Sn4Cu4Au3Pd (I4mm) by r²SCAN -> ΔE_mix vs. P4/nmm PdCuSn and P4/nmm AuCuSn 1.373 meV/atom